Simulation summary

With DFT (r2SCAN), we obtain for the (111) face of calcium scandate (space group Cmce, #64) (remark: may be polar) a surface formation energy of 1.01 J m⁻².

Calculations on B33 NiZr with DFT (r2SCAN) yield an average interband ε$_{2}$ from 800 to 2500 nm of 43.4, an average 700–1350 nm optical absorption per particle volume for a small spherical nanoparticle in water of 4.9 μm² per μm³ and an average 400–700 nm optical absorption per particle volume for a small spherical nanoparticle in water of 13.3 μm² per μm³.

Calculations on β′-AgZn (space group Pm-3m) with linear response in r2SCAN yield an electron-phonon mass enhancement parameter λ at the r2SCAN level, after any spin-orbit coupling correction of 0.40.

Calculations on C$_{5}$MoTi$_{4}$ (space group R$\bar{3}$m, #166) with first-order quasi-harmonic phonons in HSE06 (with r2SCAN's k-mesh correction) yield a V(300 K) from first-order QHA with HSE06 of 10.07 Å3/atom and a proportion of the positive thermal expansion contribution cancelled by negative-Grüneisen phonons at 300 K in HSE06 of 0.00 %.

Calculations on Hf$_{4}$IrTl (space group P4/mmm, #123) with r2SCAN, for the best-conducting or the mean polarisation (remark: above a zero of ε1 at 1.18 eV that is too damped to count) yield a first plasmon energy E$_{p}$ (best-conducting or mean polarisation) of 16.63 eV.

With Meep, on r2SCAN+rVV10 with the gap of HSE06, we obtain for calcium metaborate(I) a zone efficiency of a planar lens at 532 nm of 11.3 %.

Calculations on magnesium selenite (space group R$\bar{3}$, #148) with DFT (r2SCAN) yield a volume of 12.9 Å3/atom.

Calculations on CdO$_{4}$Sr$_{3}$ (space group Pm$\bar{3}$m, #221) (gap: own, wavelength: 589, thickness: 500) with r2SCAN with independent particles and r2SCANh's gap yield a difference in optical absorption threshold between polarizations of 0.00 eV, an abs. coeff. (589 nm) of 0.43 per μm, a photovoltaic efficiency limit for an absorber thickness of 500 nm of 14.9 % and an electronic contribution to the relative permittivity at the independent-particle level of 4.07.

With PBEsol, with the gap widened to HSE06's, we obtain for Ga$_{2}$MgN$_{4}$Sn (space group I$\bar{4}$2m, #121) an electronic part of the relative permittivity after widening the bandgap to that of HSE06 of 5.4 and a static dielectric constant ε$_{0}$ with a scissor correction to the HSE06 gap of 10.0.

With DFT (r2SCAN), we obtain for 211 MAX phase AlCZr$_{2}$ a volumetric mass density of 5.29 g/cm³, a signed distance to the hull of all other phases (positive above) of 47 meV per atom, an E$_{coh}$ of 6.39 eV per atom and a density of states at the Fermi energy of 0.29 per eV per atom. Experimentally, AlCZr2 (P63/mmc) has a density of 5.3 g/cm³ (theoretical density from lattice parameters).

Calculations on the (111) face of Hf$_{5}$Si$_{4}$V (space group P4/m, #83) with DFT (r2SCAN) yield a surface formation energy of 2.21 J m⁻².

With PBE0, we obtain for CNa$_{2}$O$_{7}$PSc (space group P2$_{1}$/m, #11) a calculated lowest direct bandgap of 7.49 eV, a volumetric mass density of 2.54 g/cm³ and a signed distance to the hull of all other phases (positive above) of 9 meV per atom.